DFT results

Compound, Symmetry, Case, Theory, Result, lab value
VNi3Si2, P-6m2, -, r2SCAN meta-GGA, D_calc 6.826 g/cm^3; average nearest-neighbour interatomic distance 2.366 Å; unit-cell parameter a 4.035 Å; c-axis lattice parameter 4.886 Å; average distance from the V site to its 11 nearest neighbors 2.514 Å, -
cubic Mo3Au, "Pm-3n, no. 223", -, r2SCAN meta-GGA, D_calc 12.66 g/cm^3; average nearest-neighbour interatomic distance 2.588 Å; unit-cell parameter a 5.029 Å; average distance from the Mo site to its 14 nearest neighbors 2.922 Å, -
rhombohedral B5N2P2Sb, "R3m, no. 160", -, r2SCAN meta-GGA, D_calc 4.194 g/cm^3; average nearest-neighbour interatomic distance 1.775 Å; unit-cell parameter a 3.065 Å; c-axis lattice parameter 38.79 Å; mean first-shell distance at the B site 1.823 Å, -
tetragonal Ta4VW, "P4mm, no. 99", -, r2SCAN meta-GGA, D_calc 15.69 g/cm^3; average nearest-neighbour interatomic distance 2.772 Å, -
rhombohedral RuGaCl6, "R-3, no. 148", -, r2SCAN meta-GGA, D_calc 3.818 g/cm^3; average nearest-neighbour interatomic distance 2.375 Å; unit-cell parameter a 5.992 Å; c-axis lattice parameter 16.09 Å; average distance from the Cl site to its 2 nearest neighbors 2.385 Å, -
orthorhombic zinc metatitanate, "Pnma, no. 62", -, HSE06 hybrid DFT, D_calc 5.421 g/cm^3; average nearest-neighbour interatomic distance 1.961 Å; unit-cell parameter a 5.196 Å; lattice constant b 7.475 Å; c-axis lattice parameter 5.086 Å; average distance from the Zn site to its 8 nearest neighbors 2.337 Å, ZnTiO3 (R-3): density 5.12 g/cm³ (298 K)
trigonal VRu2NbN4, "P3m1, no. 156", -, r2SCAN meta-GGA, D_calc 8.332 g/cm^3; average nearest-neighbour interatomic distance 2.046 Å; unit-cell parameter a 2.857 Å; c-axis lattice parameter 11.34 Å; average distance from the Nb site to its 6 nearest neighbors 2.241 Å, -
hexagonal Al2TeSe, "P6_3mc, no. 186", -, HSE06+D3, D_calc 3.796 g/cm^3; average nearest-neighbour interatomic distance 2.542 Å; unit-cell parameter a 3.905 Å; c-axis lattice parameter 17.26 Å; average distance from the Al site to its 4 nearest neighbors 2.559 Å, -
trigonal HfSn3S5Te3, "P3m1, no. 156", -, r²SCAN+D3(BJ), D_calc 5.698 g/cm^3; average nearest-neighbour interatomic distance 2.668 Å; unit-cell parameter a 3.791 Å; c-axis lattice parameter 25.23 Å; average distance from the Hf site to its 3 nearest neighbors 2.537 Å, -
tetragonal HfTiRuNi, "P4mm, no. 99", -, r2SCAN meta-GGA, D_calc 10.62 g/cm^3; average nearest-neighbour interatomic distance 2.664 Å; unit-cell parameter a 3.128 Å; c-axis lattice parameter 6.171 Å; average distance from the Ni site to its 14 nearest neighbors 2.866 Å, -
tetragonal Ir2Mo2Si3Ge, "P4mm, no. 99", -, r2SCAN meta-GGA, D_calc 11.06 g/cm^3; average nearest-neighbour interatomic distance 2.574 Å; unit-cell parameter a 3.030 Å; c-axis lattice parameter 12.00 Å, -
rhombohedral ZrSnSi4CGe5, "R3, no. 146", -, DFT (PBEsol), D_calc 4.946 g/cm^3; average nearest-neighbour interatomic distance 2.249 Å; unit-cell parameter a 5.936 Å; c-axis lattice parameter 23.02 Å; average distance from the Zr site to its 4 nearest neighbors 2.687 Å, -
hexagonal CaAu2Al, "P6_3/mmc, no. 194", -, r2SCAN meta-GGA, D_calc 9.185 g/cm^3; average nearest-neighbour interatomic distance 2.775 Å; unit-cell parameter a 4.460 Å; c-axis lattice parameter 9.676 Å; average distance from the Au site to its 10 nearest neighbors 2.919 Å, -
rhombohedral SrPtCl6, "R-3m, no. 166", -, r²SCAN+D3(BJ), D_calc 4.011 g/cm^3; average nearest-neighbour interatomic distance 2.413 Å; c-axis lattice parameter 7.583 Å; mean first-shell distance at the Cl site 2.323 Å, -
BaFeGeO6, P312, -, r2SCAN meta-GGA, D_calc 4.879 g/cm^3; average nearest-neighbour interatomic distance 1.940 Å; unit-cell parameter a 4.959 Å; c-axis lattice parameter 5.781 Å; average distance from the Fe site to its 6 nearest neighbors 1.843 Å, -
cubic TaB12, "Fm-3m, no. 225", -, r2SCAN meta-GGA, D_calc 5.248 g/cm^3; average nearest-neighbour interatomic distance 1.738 Å; unit-cell parameter a 7.326 Å; average distance from the Ta site to its 24 nearest neighbors 2.719 Å, -
orthorhombic Sc2Ir2Al, "Immm, no. 71", -, r2SCAN meta-GGA, D_calc 9.412 g/cm^3; average nearest-neighbour interatomic distance 2.609 Å; unit-cell parameter a 4.030 Å; lattice constant b 5.636 Å; c-axis lattice parameter 7.788 Å; average distance from the Ir site to its 10 nearest neighbors 2.768 Å, -
Cu3In2Ag, Amm2, -, r2SCAN meta-GGA, D_calc 9.203 g/cm^3; average nearest-neighbour interatomic distance 2.673 Å; unit-cell parameter a 4.601 Å; lattice constant b 4.627 Å; c-axis lattice parameter 8.952 Å; average distance from the Ag site to its 8 nearest neighbors 2.735 Å, -
Zn5Se4Te, Immm, -, r2SCAN meta-GGA, D_calc 6.472 g/cm^3; average nearest-neighbour interatomic distance 2.615 Å; unit-cell parameter a 3.763 Å; lattice constant b 5.452 Å; c-axis lattice parameter 19.27 Å; average distance from the Zn site to its 6 nearest neighbors 2.707 Å, -
cubic PtSn, "Pm-3m, no. 221", -, DFT (PBEsol), D_calc 14.14 g/cm^3; average nearest-neighbour interatomic distance 2.882 Å; unit-cell parameter a 3.328 Å; shortest Pt–X distance (X any atom) 2.882 Å, "PtSn (niggliite, nickeline group, P63/mmc): density 13.18 g/cm³"
tetragonal Mg6SnSiO2, "P4/mmm, no. 123", -, r2SCAN meta-GGA, D_calc 3.494 g/cm^3; average nearest-neighbour interatomic distance 2.300 Å; unit-cell parameter a 6.030 Å; c-axis lattice parameter 4.242 Å; average distance from the Mg site to its 2 nearest neighbors 2.129 Å, -
monoclinic Na2LaYTe4, "P2/m, no. 10", -, HSE06 hybrid DFT, D_calc 4.905 g/cm^3; average nearest-neighbour interatomic distance 3.159 Å; unit-cell parameter a 7.824 Å; lattice constant b 4.515 Å; c-axis lattice parameter 7.954 Å; β angle of the conventional unit cell 109.1 degrees, -
rhombohedral MnNiTe, "R3m, no. 160", -, DFT (PBEsol), D_calc 7.822 g/cm^3; average nearest-neighbour interatomic distance 2.543 Å; unit-cell parameter a 4.157 Å; c-axis lattice parameter 10.27 Å; average distance from the Ni site to its 8 nearest neighbors 2.553 Å, -
cubic HfFe5, "F-43m, no. 216", +2% biaxial strain in the (001) plane, DFT (PBEsol), D_calc 9.953 g/cm^3; average nearest-neighbour interatomic distance 2.480 Å; shortest Hf–neighbor distance in the first coordination shell 2.751 Å; maximum first-shell bond length around hafnium 2.917 Å; (001) out-of-plane strain -1.860 %, -